First-principles data

At the DFT-r2SCAN level, ScVMn₄ in #160 shows a quadrupole coupling size (V) of 0.572 MHz and a highest NQR line (V) of 0.123 MHz.